## Cs in Im-3m, r2SCAN structure
DFT-PBEsol results
ρ₀ × λ, isotropic constant electron mean free path: 31.3 ×10⁻¹⁶ Ω m²

## Al3Cu2 in P-3m1
DFT (r2SCAN) results
remark: not checked against measurements
a-axis ρ₀λ figure of merit in the constant-mean-free-path approximation: 13.3 ×10⁻¹⁶ Ω m²
ρ₀λ product along c (constant mean free path approximation): 15.3 ×10⁻¹⁶ Ω m²
product of bulk resistivity and electron mean free path, averaged over current directions, with constant mean free path: 13.9 ×10⁻¹⁶ Ω m²

## Ti2Cu in I4/mmm, r2SCAN structure
LAK results
a-axis ρ₀λ figure of merit in the constant-mean-free-path approximation: 15.5 ×10⁻¹⁶ Ω m²
ρ₀λ product along c (constant mean free path approximation): 27.8 ×10⁻¹⁶ Ω m²
ρλ product (constant mean free path, from the direction-averaged conductivity): 18.2 ×10⁻¹⁶ Ω m²

## rock-salt yttrium monoarsenide, r2SCAN-optimized geometry
r2SCAN+SOC results
ρ₀ × λ, isotropic constant electron mean free path: 104 ×10⁻¹⁶ Ω m²

## Heusler InPt2Sc, r2SCAN-optimized geometry
r2SCAN+SOC results
remark: the lattice has imaginary phonons at 295 K in one or more functionals
ρ₀ × λ, isotropic constant electron mean free path: 10.1 ×10⁻¹⁶ Ω m²

## InRhY in P-62m, r2SCAN-optimized geometry
r2SCAN+SOC results
a-axis ρ₀λ figure of merit in the constant-mean-free-path approximation: 26.5 ×10⁻¹⁶ Ω m²
ρ₀λ product along c (constant mean free path approximation): 12.5 ×10⁻¹⁶ Ω m²
ρλ product (constant mean free path, from the direction-averaged conductivity): 19.3 ×10⁻¹⁶ Ω m²

## ZrGa in I41/amd, r2SCAN structure
hybrid DFT (HSE06) results
a-axis ρ₀λ figure of merit in the constant-mean-free-path approximation: 15.6 ×10⁻¹⁶ Ω m²
ρ₀λ product along c (constant mean free path approximation): 44.6 ×10⁻¹⁶ Ω m²
ρλ product (constant mean free path, from the direction-averaged conductivity): 20.0 ×10⁻¹⁶ Ω m²

## Ni2Sc3Si3 in Cmcm, r2SCAN-relaxed structure, a < b < c
LAK results
a-axis ρ₀λ figure of merit in the constant-mean-free-path approximation: 23.4 ×10⁻¹⁶ Ω m²
ρλ along the b axis at constant λ: 24.7 ×10⁻¹⁶ Ω m²
ρ₀λ product along c (constant mean free path approximation): 41.1 ×10⁻¹⁶ Ω m²
ρλ product (constant mean free path, from the direction-averaged conductivity): 27.9 ×10⁻¹⁶ Ω m²

## Hf3Si2 in P4/mbm, r2SCAN structure
hybrid DFT (HSE06) results
a-axis ρ₀λ figure of merit in the constant-mean-free-path approximation: 19.1 ×10⁻¹⁶ Ω m²
ρ₀λ product along c (constant mean free path approximation): 12.1 ×10⁻¹⁶ Ω m²
ρλ product (constant mean free path, from the direction-averaged conductivity): 16.0 ×10⁻¹⁶ Ω m²

## nickel monosilicide in Pmmn, r2SCAN-relaxed structure, a < b < c
DFT (r2SCAN) results
a-axis ρ₀λ figure of merit in the constant-mean-free-path approximation: 14.4 ×10⁻¹⁶ Ω m²
ρλ along the b axis at constant λ: 16.0 ×10⁻¹⁶ Ω m²
ρ₀λ product along c (constant mean free path approximation): 11.1 ×10⁻¹⁶ Ω m²
ρλ product (constant mean free path, from the direction-averaged conductivity): 13.5 ×10⁻¹⁶ Ω m²

## B2CaRh2 in Fddd, r2SCAN-relaxed structure, a < b < c
LAK results
a-axis ρ₀λ figure of merit in the constant-mean-free-path approximation: 36.0 ×10⁻¹⁶ Ω m²
ρλ along the b axis at constant λ: 32.9 ×10⁻¹⁶ Ω m²
ρ₀λ product along c (constant mean free path approximation): 65.0 ×10⁻¹⁶ Ω m²
ρλ product (constant mean free path, from the direction-averaged conductivity): 40.8 ×10⁻¹⁶ Ω m²

## CrB-type HfNi, r²SCAN meta-GGA geometry, axes labelled b, c, a from longest to shortest
DFT-PBEsol results
a-axis ρ₀λ figure of merit in the constant-mean-free-path approximation: 12.1 ×10⁻¹⁶ Ω m²
ρλ along the b axis at constant λ: 13.8 ×10⁻¹⁶ Ω m²
ρ₀λ product along c (constant mean free path approximation): 17.1 ×10⁻¹⁶ Ω m²
ρλ product (constant mean free path, from the direction-averaged conductivity): 14.0 ×10⁻¹⁶ Ω m²

## As2BaPd2 in P4/mmm, r2SCAN-optimized geometry
DFT (r2SCAN) results
a-axis ρ₀λ figure of merit in the constant-mean-free-path approximation: 19.0 ×10⁻¹⁶ Ω m²
ρ₀λ product along c (constant mean free path approximation): 35.0 ×10⁻¹⁶ Ω m²
ρλ product (constant mean free path, from the direction-averaged conductivity): 22.4 ×10⁻¹⁶ Ω m²

## LuAgSn in P63mc, r2SCAN structure
r2SCAN+SOC results
a-axis ρ₀λ figure of merit in the constant-mean-free-path approximation: 50.7 ×10⁻¹⁶ Ω m²
ρ₀λ product along c (constant mean free path approximation): 114 ×10⁻¹⁶ Ω m²
ρλ product (constant mean free path, from the direction-averaged conductivity): 62.2 ×10⁻¹⁶ Ω m²

## Chevrel phase CaMo6S8, r2SCAN-optimized geometry
DFT (r2SCAN) results
a-axis ρ₀λ figure of merit in the constant-mean-free-path approximation: 39.7 ×10⁻¹⁶ Ω m²
ρ₀λ product along c (constant mean free path approximation): 28.7 ×10⁻¹⁶ Ω m²
ρλ product (constant mean free path, from the direction-averaged conductivity): 35.2 ×10⁻¹⁶ Ω m²

## MgPPd5 in P4/mmm, r2SCAN-optimized geometry
r2SCAN+SOC results
a-axis ρ₀λ figure of merit in the constant-mean-free-path approximation: 22.0 ×10⁻¹⁶ Ω m²
ρ₀λ product along c (constant mean free path approximation): 14.0 ×10⁻¹⁶ Ω m²
ρλ product (constant mean free path, from the direction-averaged conductivity): 18.4 ×10⁻¹⁶ Ω m²

## B2Ta3 in P4/mbm, r2SCAN-optimized geometry
hybrid DFT (HSE06) results
a-axis ρ₀λ figure of merit in the constant-mean-free-path approximation: 18.7 ×10⁻¹⁶ Ω m²
ρ₀λ product along c (constant mean free path approximation): 11.8 ×10⁻¹⁶ Ω m²
ρλ product (constant mean free path, from the direction-averaged conductivity): 15.6 ×10⁻¹⁶ Ω m²

## PdSe2Tl2 in Pbam, crystal structure from r2SCAN, cell edges c, a, b in order of increasing length
DFT (r2SCAN) results
remark: without dispersion, so weakly bound layers or chains may lie too far apart; its Fermi surface is small, so slight doping could change this greatly; it has a gap, or nearly one, in some functional, so may be no metal
a-axis ρ₀λ figure of merit in the constant-mean-free-path approximation: 1240 ×10⁻¹⁶ Ω m²
ρλ along the b axis at constant λ: 554 ×10⁻¹⁶ Ω m²
ρ₀λ product along c (constant mean free path approximation): 692 ×10⁻¹⁶ Ω m²
ρλ product (constant mean free path, from the direction-averaged conductivity): 740 ×10⁻¹⁶ Ω m²

## C15 Be2Ta, r2SCAN-optimized geometry
DFT (r2SCAN) results
ρ₀ × λ, isotropic constant electron mean free path: 16.2 ×10⁻¹⁶ Ω m²

## L21 Pt2ScSn, r2SCAN-optimized geometry
DFT-PBEsol results
remark: the lattice has imaginary phonons at 295 K in one or more functionals
ρ₀ × λ, isotropic constant electron mean free path: 10.2 ×10⁻¹⁶ Ω m²

## Au3Hf in Pmmn, r²SCAN meta-GGA geometry, axes labelled b, c, a from longest to shortest
hybrid DFT (HSE06) results
a-axis ρ₀λ figure of merit in the constant-mean-free-path approximation: 16.8 ×10⁻¹⁶ Ω m²
ρλ along the b axis at constant λ: 9.70 ×10⁻¹⁶ Ω m²
ρ₀λ product along c (constant mean free path approximation): 23.5 ×10⁻¹⁶ Ω m²
ρλ product (constant mean free path, from the direction-averaged conductivity): 14.6 ×10⁻¹⁶ Ω m²

## Sc3SnB in Pm-3m, r2SCAN structure
LAK results
ρ₀ × λ, isotropic constant electron mean free path: 59.1 ×10⁻¹⁶ Ω m²

## skutterudite BaGe12Pt4, r2SCAN-optimized geometry
LAK results
ρ₀ × λ, isotropic constant electron mean free path: 19.2 ×10⁻¹⁶ Ω m²

## CCdTi2 MAX phase, r2SCAN-optimized geometry
r2SCAN+SOC results
a-axis ρ₀λ figure of merit in the constant-mean-free-path approximation: 10.4 ×10⁻¹⁶ Ω m²
ρ₀λ product along c (constant mean free path approximation): 59.2 ×10⁻¹⁶ Ω m²
ρλ product (constant mean free path, from the direction-averaged conductivity): 14.3 ×10⁻¹⁶ Ω m²